formula & space group & system & method & remark & result \\
\hline
OsAlO4 & P21/c & - & DFT-PBEsol & doubtful & volume 9.9 Å³/atom \\
Cu$_2$InSe$_2$S & Cc & - & PET-OMat-S (machine-learned potential) & - & lowest optical phonon at the zone centre (negative if imaginary) 49.73 cm⁻¹ \\
Mg$_2$AgAlTe$_4$ & I$\bar{4}$2m & Zn substituting for Al, 1-in-5 replacement & DFT-PBEsol & - & substitution energy 1.07 eV \\
Sn$_2$Si$_9$C & P3m1 & P substituting for Si (site 6 of 9), 1-in-27 replacement & DFT-HSE06 & - & density of states within about 0.4 eV of the Fermi level 0.177 states/eV per atom \\
MgNi$_2$P$_2$ & I4/mmm & (1 0 0) face, 5.7 Å thick layer & DFT-HSE06 & doubtful: it includes the strain energy of another functional's geometry & surface energy 1.12 J/m2 \\
mitrofanovite Pt3Te4 & R-3m & - & r²SCAN+D3(BJ)-ATM & - & density of states within about 0.4 eV of the Fermi level 0.313 states/eV per atom \\
CmCdO2 & P4/mmm & - & DFT-r2SCAN & doubtful: the cell and its end members may not have kept one structure & energy of mixing from CmO and CdO in the Fm-3m structure -39.19 meV/atom \\
IrPt$_2$ & P$\bar{3}$m1 & (10$\bar{1}$0) face, 21.5 Å thick layer & DFT-PBEsol & - & density of states within about 0.2 eV of the Fermi level 1.467 states/eV per atom \\
Ta$_3$Nb$_2$C$_5$ & Immm & (0 1 0) face, 6.7 Å thick layer & DFT-r2SCAN & - & mean distance to the nearest neighbour 2.160 Å; distance between the film's outermost nuclei 4.662 Å; shortest distance between two atoms 2.079 Å \\
Mg$_{14}$MnGa & P$\bar{6}$m2 & neutral antisite Ga on the Mg sublattice (next to 1 Ga, 10 Mg and 1 Mn), 48-site supercell & DFT-PBEsol & doubtful & net spin moment of the cell 10.57 μB \\
FePd$_2$Ni$_5$ & I4/mmm & (1 0 0) face, 9.1 Å thick layer & DFT-PBEsol & - & density of states within about 0.2 eV of the Fermi level 1.155 states/eV per atom; spin polarisation near the Fermi level -61.02 %; largest spin moment on one atom 3.010 μB \\
Ca3SiO5 & P63mc & neutral Si vacancy, 36-atom cell, from the pure elements & DFT-r2SCAN & doubtful: the cell isn't fully relaxed & formation energy 14.62 eV \\
V$_{12}$NiSi$_3$ & Pmmm & neutral antisite Si on the vanadium sublattice (site 1 of 5), relative to the pure elements, supercell of 32 atoms & DFT-HSE06 & doubtful: it includes the strain energy of another functional's geometry & formation energy -0.91 eV \\
Au$_4$Ag$_2$Cd$_3$ & C2/m & - & r²SCAN+D4+SOC & doubtful: it includes the strain energy of another functional's geometry & formation energy -0.15 eV/atom \\
HfTa$_3$C$_2$As$_2$ & P3m1 & (11$\bar{2}$0) face, 5.0 Å thick layer & HISS & doubtful: it includes the strain energy of another functional's geometry & surface energy 2.54 J/m2 \\
Mg$_2$Rh$_2$Si & P4/mbm & neutral C at an interstitial site, relative to the pure elements, supercell of 40 atoms & PET-OMat-S (machine-learned potential) & - & formation energy 1.99 eV \\
Zr$_6$IrBiSb & P$\bar{6}$ & - & SCAN & - & density of states within about 0.4 eV of the Fermi level 0.785 states/eV per atom \\
Ba$_2$ZnAsSb & Cmc2$_1$ & - & DFT-PBEsol & - & onset of strong absorption (10 per μm) 1.268 eV; reflectance at 589 nm 42.64 %; refractive index at 589 nm 4.013; extinction coefficient at 589 nm 1.690; refractive index at 193 nm 1.046; extinction coefficient at 193 nm 1.869 \\
C14 Laves phase Na2Ba & P63/mmc & In substituting for Na (site 1 of 2), 1 in 24 & DFT-HSE06 & - & substitution energy -0.59 eV \\
Cu2ZnO4 & I41/amd & Cd substituting for Zn, 1 in 4 & DFT-r2SCAN & not the ground state & net spin moment of the cell 16 μB; largest spin moment on one atom 1.029 μB \\
MgIrRhAl & F$\bar{4}$3m & - & AM05 & - & density of states within about 0.4 eV of the Fermi level 0.331 states/eV per atom \\
BaAgO2 & P4/mmm & Ca substituting for Ba, 12.5% Ca & MS2 & - & density of states within about 0.4 eV of the Fermi level 0.154 states/eV per atom \\
Fe$_3$IrSi$_4$ & R3 & - & BEEF-vdW & - & density of states within about 0.4 eV of the Fermi level 0.704 states/eV per atom; spin polarisation near the Fermi level -25.71 %; largest spin moment on one atom 0.995 μB \\
Sr$_2$Au$_4$Ga$_3$Al & P$\bar{4}$m2 & - & DFT-r2SCAN & - & lattice constant a 4.487 Å; lattice constant c 10.58 Å \\